DFT results

Compound; Functional; Formation energy [eV/atom]
monoclinic TaS3; r2SCAN+rVV10; -0.96